First-principles data

DFT (PBEsol) run on hexagonal InGaO3 (space group P63/mmc) finished: lowest optical phonon frequency at Γ (imaginary shown as negative) = 82.21 cm-1